DFT results

crystal & space group & case & theory & remark & result \\
\hline
Hg2Zn4S2TeSe3 & Cm & - & DFT (PBEsol) & - & mass density 6.236 g cm⁻³; mean NN distance 2.434 Å; a-axis length 21.38 Å; unit-cell edge length b 4.080 Å; c 7.053 Å; lattice parameter β (conventional cell) 109.2 ° \\
Cu5LaBa2S6 & #12 & neutral xenon interstitial, supercell size: 42 atoms, reference: pure elements & DFT (PBEsol) & - & ΔEf 4.86 eV \\
InCuFe2Se4 & I-42m & - & DFT-LDA & - & calculated widest band gap in the vicinity of the Fermi level 0.411 eV; calculated HOMO-LUMO energy gap ΔEHL 0.000 eV \\
CuAu11Sr & #2 & neutral vacant gold site (next to 9 Au and 1 Cu), simulation box of 26 atoms & DFT (PBEsol) & doubtful & N(E) within ~0.4 eV of EF 0.278 states/eV per atom \\
ZnOsCs2C6N6 & #225 & - & r2SCAN meta-GGA & - & a-axis length 10.62 Å \\
Ca2TeF2 & #139 & substitutional lanthanum on the calcium site, sublattice concentration 1/10 & rMS-RPBEl & - & total magnetization of the cell 1 μ_B; largest single-site spin moment (m_max) 0.310 μ_B \\
tetragonal WBaO4 & - & substitutional titanium on the barium site, sublattice concentration 1/4 & DFT (PBEsol) & - & total magnetization of the cell 2 μ_B \\
Ti6C3O2 & C2/m & (110) surface, 4.3 Å film & DFT (PBEsol) & - & N(E) within ~0.2 eV of EF 0.766 states/eV per atom \\